DFT results

Si(100)-(2×1), with one NH2 and one H on each dimer, and every NH2 on the same side of the row, band of the antisymmetric deformation of CH3 bonded to Si (6 modes per cell) at the reacting site after the step N-H* + SiMe3(NMe2) → N-SiMe3* + HNMe2, 1.2 nm² cell by r²SCAN+rVV10 (remark: the product may have lower forms) → intensity-weighted centroid of the harmonic frequencies 1441 cm⁻¹, vibrational wavenumber in the harmonic approximation with hydrogen exchanged for deuterium 1041 cm⁻¹
Ti₂SnC MAX phase, monocrystalline with (11-20) top facet, current flow along [1-100], zero surface specularity by r²SCAN + a Boltzmann size-effect model (remark: not checked against measurements; its bulk resistivity comes from a calculation that missed its lab check) → resistivity at 295 K for a film thickness of 5 nm 21.6 uOhm cm, resistivity at 295 K for a film thickness of 10 nm 16.6 uOhm cm, resistivity at 295 K for a film thickness of 20 nm 13.7 uOhm cm
gaseous P(SH)2⁻, singlet, anion of: bis(sulfanyl)phosphorus by ωB97X-D3(BJ) → Hirshfeld atomic charge of P -0.42 e, Hirshfeld charge per sulfanyl ligand -0.29 e
bare (0001) surface of α-Al₂O₃, F atom (in F4W; bonded to W; one of 3 alike) of reacted WF6 (split into F4W (on Al and O) and 2 × F (on Al)), adsorbed at a surface density of 0.73 × 10¹⁴ per cm² by PBEsol ΔSCF on r²SCAN+rVV10 geometries (remark: its lab check passed, but had no case like this; other products may be lower; less sure, as electrons probably drifted into a level that the hole pulls down) → fluorine 1s ionisation energy referred to the adsorbate-free surface's vacuum level after calibration against a single measured line 690.48 eV
gaseous MoF4Cl2⁻, doublet, anion of: dichlorotetrafluoromolybdenum by ωB97X-D3(BJ) → highest Hirshfeld spin population among the fluorine atoms 0.07, integrated spin density on each Cl atom (Hirshfeld partitioning) 0.04
reaction CHC* → C2* + H* on Si-terminated ZrSi2(021) (axes c < a < b) by r²SCAN+rVV10//rev-vdW-DF2 (remark: the same calculation in rev-vdW-DF2 missed its lab check) → activation energy (E_a) relative to the adsorbed reactant state 1.27 eV
O on N's site in free-standing monolayer h-BN by hybrid DFT (HSE06) (remark: such values missed their lab check) → transition level ε(+/0) measured from the VBM 4.01 eV, (+1/0) charge transition level relative to the vacuum level -2.56 eV
LaIr₂B₂C (space group #139), structure optimized with r2SCAN by r²SCAN + SOC → Fermi velocity averaged over the Fermi surface 5.56 ×10⁵ m/s
non-crystalline In-Ga oxide of metal composition In:Ga = 2:1, O atom (bonded to 3 In and 1 Ga; 2.60 Å from the defect) at an O vacancy holding one H (charge +1; as H on metal; the missing O was bonded to 3 In and 1 Ga; nearest metals In at 2.1 Å, Ga at 2.1 Å, In at 2.4 Å, In at 2.6 Å and In at 3.3 Å) by DFT (r2SCAN) (remark: not checked against measurements; a learned potential made the glass; without the cell's charged background, about 0.2 eV higher per unit of positive charge; with the core hole its sign may differ) → O 1s BE shift (initial state only) vs. mean O BE of the defect-free film 0.30 eV, defect-induced initial-state shift in the O 1s binding energy of the same atom -0.09 eV
clean Ru(0001), band of the antisymmetric deformation of CH3 bonded to N (the lower in wavenumber of 2 such; 2 modes per cell) at the reacting site before the step NMe2* + H* → HNMe2 (earlier: HNMe2 dissociates at a bond to H), supercell cross-section 1.0 nm² by rev-vdW-DF2 (remark: such values missed their lab check in r2SCAN+rVV10) → intensity-weighted centroid of the harmonic frequencies 1333 cm⁻¹
Nb (space group Im-3m), in tension along [100], other stresses relaxed by DFT (r2SCAN) (remark: past the first instability in r2SCAN) → transverse strain ε_⊥ orthogonal to [010] and the load under an applied tensile strain of 20% -5.9 %
the reaction Ta(NH2)Cl5* → Ta(NH)Cl5* + H* on N-terminated ε-TaN(10-11) by harmonic transition-state theory on rev-vdW-DF2 (remark: this method missed its lab check on barriers) → log₁₀ of the forward rate constant k_f (s⁻¹) at 200 °C 9.1, log₁₀ of the forward rate constant k_f (s⁻¹) at 300 °C 9.7, log₁₀ of the forward rate constant k_f (s⁻¹) at 400 °C 10.2, base-10 logarithm of the per-site reverse rate constant in s⁻¹ at 300 °C and unit coverages -7.0
free-standing ZrO₂ slab (parent phase: polar orthorhombic Pca21, orientation: (111), cation layers: 8), c as the polar axis, unpassivated by r²SCAN+rVV10 (remark: not checked against measurements) → effective coordination number in cation layer 1, counted from the positively polarized surface 5.4, effective coordination number in cation layer 2, counted from the positively polarized surface 6.7, effective coordination number in cation layer 3, counted from the positively polarized surface 6.6, effective coordination number in cation layer 4, counted from the positively polarized surface 6.5, effective coordination number in cation layer 5, counted from the positively polarized surface 6.5, effective coordination number in cation layer 6, counted from the positively polarized surface 6.5
splitting of chemisorbed SiHI₂ into adsorbed SiHI and an iodine adatom on Si-terminated MoSi₂(112) with the tetragonal structure by rev-vdW-DF2 (remark: not checked against measurements) → reaction energy for separately adsorbed reactants and products -0.49 eV
gas-phase dissociative ionization e⁻ + Si(allyl)Me3 → Si(allyl)Me2⁺ + CH3 + 2 e⁻ by CCSD(T)//ωB97X-D3(BJ) (remark: not checked against measurements) → thermodynamic threshold energy at 0 K 9.82 eV
a-Si₃N₄ with 4.3 NH₂/nm² and 4.3 NH/nm², tetrakis(dimethylamido)hafnium adsorbed on a full inhibitor layer of hexafluoroacetylacetone (enol) (bound by Hhfac + NH2* → C5HO2F6* + NH3; 1.7 per nm²), 10 Pa gas pressure, 1.16 nm² cell by transition-state theory on r²SCAN+rVV10 (remark: not checked against measurements; one patch of a glass that a learned potential made; the slab has a lower form; with estimated vibrations) → log10 of the equilibrium fractional coverage of the molecular (non-dissociated) precursor state at 250 °C, ignoring its reactions -8.8
polar orthorhombic (Pca21) Hf₀.₅Zr₀.₅O₂ with Sc on 6.25% of the cation sites and W on 3.12% of the cation sites, zero stress, single Zr₁₅Hf₁₄Sc₂WO₆₄ SQS, single domain, axis 1 ∥ long axis, axis 3 ∥ P (fluorite reference) by DFT (r2SCAN) (remark: not checked against measurements) → C11 338 GPa, C22 389 GPa, C33 384 GPa, C23 124 GPa, C13 94 GPa, C12 127 GPa
an adlayer of CHC on Si-terminated TiSi(210) (axes b < c < a), 0.97 nm² cell by rev-vdW-DF2 (remark: the surface itself rearranges; at best metastable in rev-vdW-DF2) → work function at a coverage of 10.3 per nm² 3.70 eV, Δq_Bader per adsorbate (mean, negative for electron gain) at 10.3 nm⁻² -1.59 e
Σ99 (771)[1-10] symmetric tilt grain boundary in fcc Au by r²SCAN + Landauer transport (remark: this method missed its lab check; a lower structure may exist; may depend on the cell's size) → RA product 0.109 fΩ m², average reflection probability R 8.92 %, area-normalised Landauer conductance, G/A 0.8198 ×10¹⁵ S/m²
Ta₃B₄ (space group #71), crystal structure from r²SCAN, cell edges a, b, c in order of increasing length by r²SCAN + SOC + Boltzmann transport with a constant relaxation time (remark: the same calculation in r2SCAN missed its lab check on Hall coefficients for a constant mean free path; a component's sign depends on the scattering that is assumed) → low-field Hall coefficient R_0 for H ∥ a at T = 295 K -3.39 ×10⁻¹⁰ m³/C, weak-field ordinary Hall coefficient at 295 K with the magnetic field along the b axis -0.627 ×10⁻¹⁰ m³/C, ordinary weak-field Hall coefficient at 295 K with the field along the c axis (negative for electron-like carriers) -1.78 ×10⁻¹⁰ m³/C, low-field ordinary Hall constant at 295 K, averaged over field directions (positive if hole-like) -1.93 ×10⁻¹⁰ m³/C
amorphous SiO₂ with 4.1 OH/nm², reaction Mo(CO)6 → Mo(CO)5* + CO at a full inhibitor layer of 2,2,6,6-tetramethyl-3,5-heptanedione (enol) (bound by Hthd + OH* → C11H19O2* + H2O; 1.4 per nm²), 10 Pa gas pressure, 1.45 nm² cell by transition-state theory on r²SCAN+rVV10 (remark: not checked against measurements; an unconfirmed saddle; one patch of a glass that a learned potential made; the reference layer relaxed to a lower form; the slab has a lower form; with estimated vibrations) → Arrhenius E_a of the reaction from the adsorbed state at 250 °C 1.72 eV, log10(ν / s⁻¹) of the reaction out of the adsorbed state at 250 °C 12.1, log k (base 10, k in s⁻¹) for the surface reaction from the adsorbed state at 250 °C -4.5, log k_b (base 10, backward reaction, s⁻¹) at 250 °C 6.6, log10 of the reaction probability at 250 °C -16.7
hydrogenated amorphous silicon carbonitride (a-SiCN:H, 39 at.% H, Si₃₆N₂₂C₂₈H₅₄ cell), reaction Si-CH3 + H2S → Si-SH + CH4 of one molecule with one Si-CH3 bond, one bond chosen for product stability, 1.87 Å long, coordination 2 N + 2 C at the attacked Si and 3 H + 1 Si at the leaving C, angles to the bond at that C 109°, 110°, 114° by rev-vdW-DF2 on r²SCAN+rVV10 geometries (remark: the same calculation in r2SCAN+rVV10 missed its lab check on reaction energies; the glass is a bond-switching model) → final-state energy relative to the free reactant molecule and pristine glass (by-product in the gas phase, negative if exoergic) -1.03 eV
partially F-terminated AlN(0001) (three F to every four top Al atoms), Cl atom (in AlCl2; bonded to Al, and to Al of the surface) of reacted AlCl3 (split into AlCl2 (on Al and F) and Cl (on Al)), adsorbed at a surface density of 1.00 × 10¹⁴ per cm² by r²SCAN on r²SCAN+rVV10 geometries (remark: the slab has an unscreened polarization field; other products may be lower) → ground-state QTAIM charge of Cl -0.78 e, Bader charge of Cl with the core hole (hole charge included) -0.01 e, gain in QTAIM electron population of the adsorbate due to the core hole (exaggerates the charge transfer) 0.16
cyclo[C(CHCH)CHCHCHCH](ads) on Ir(211) by rev-vdW-DF2 → d_min(C–Ir), adsorbate C to surface Ir 2.09 Å, largest C-C bond length inside the adsorbate 1.50 Å
rutile (TiO₂), V_Ti, charge 0, spin 1, about C1 symmetry, nucleus: O with 1 O at 1.21 Å and 2 Ti at 2.41 to 2.61 Å, 1.21 Å from the atom with the most spin by hybrid DFT (HSE06) (remark: the state is in doubt) → ¹⁷O A-tensor eigenvalue of smallest magnitude 41.9 MHz, intermediate-magnitude principal value of the ¹⁷O hyperfine tensor -68.7 MHz, principal component of A(¹⁷O) with the largest absolute value -81.6 MHz, core spin-polarisation contribution to A_iso(¹⁷O) 62.7 MHz
the reaction Ni(Cp)* → Ni(cyclo[CCHCHCHCH])* + H* on Al/Ni-terminated NiAl(110) precovered with 1.8 Ni(Cp) per nm², 1.64 nm² cell by RPBE//rev-vdW-DF2 (remark: the clean surface's cell may differ in width) → ΔE_TS relative to the clean surface (gas-phase reference for both) 0.26 eV
RuAl (space group Pm-3m), Ta on Al's site at the antiphase boundary on (110), with a shift of 1/2[1-11], after sliding sideways from the ideal structure by RPBE on r²SCAN geometries (remark: not checked against measurements) → segregation energy at the site closest to the fault plane (negative = bound) 0.228 eV, segregation energy at the lowest-energy site near the fault (negative = bound) 0.004 eV
wurtzite-phase GaN, ε_biax = 0%, (0001) film, single ferroelectric domain by r²SCAN+rVV10 → e33 (clamped-ion) -0.87 C/m2, internal-strain contribution to the piezoelectric constant e33 1.66 C/m2, clamped-ion C33 466 GPa
gas-phase dissociation SiMe3⁻ → SiMe2⁻ + CH3 by ωB97M-V//ωB97X-D3(BJ) (remark: not checked against measurements) → dissociation energy D_0 3.18 eV
splitting of chemisorbed SiF₂CH₃ into adsorbed SiFCH₃ and a fluorine adatom on Si-terminated WSi₂(112) with the tetragonal structure by harmonic transition-state theory on rev-vdW-DF2 (remark: this method missed its lab check on barriers; no saddle, as the path falls straight to the products) → log₁₀ of the forward rate constant k_f (s⁻¹) at 200 °C 9.2, log₁₀ of the forward rate constant k_f (s⁻¹) at 300 °C 9.7, log₁₀ of the forward rate constant k_f (s⁻¹) at 400 °C 10.1, base-10 logarithm of the per-site reverse rate constant in s⁻¹ at 300 °C and unit coverages 8.4
gaseous As(O)H, name: hydridooxoarsenic by ωB97X-D3(BJ) → Hirshfeld atomic charge of As 0.40 e, Hirshfeld atomic charge of O -0.35 e, Hirshfeld atomic charge of H -0.04 e
isolated neutral He–W diatomic system, lowest electronic state found, unrestricted calculation by scalar-relativistic r²SCAN → expectation value of S² at a separation of 2.4 Å 12, expectation value of S² at a separation of 2.6 Å 12, expectation value of S² at a separation of 2.8 Å 12, expectation value of S² at a separation of 3 Å 12